crystal; system; functional; remark; average absolute value of e²qQ/h (C_Q) for ⁷¹Ga at 13 such sites occupied by gallium [MHz]; lower end of the range of unsigned ⁷¹Ga quadrupole couplings C_Q at 13 such gallium sites [MHz]; largest magnitude of the ⁷¹Ga quadrupole coupling constant C_Q over 13 sites where the metal is Ga [MHz]; 1σ spread in the absolute ⁷¹Ga quadrupole coupling constant C_Q across 13 sites where the atom is Ga [MHz]; average absolute C_Q of ⁷¹Ga, 7 sites with 3 O and 1 H neighbours [MHz]; average absolute C_Q of ⁷¹Ga, 6 sites with 4 O and 1 H neighbours [MHz]
amorphous In-Ga-Zn oxide (In:Ga:Zn = 3:2:1); nearest metal to an H on metal at an O vacancy holding one H (charge +1); HSE06 on r²SCAN geometries; "such values missed their lab check; a learned potential made the glass; some sites include a lasting rearrangement of the glass"; 17.9; 9.7; 30.4; 6.8; 20.4; 15.0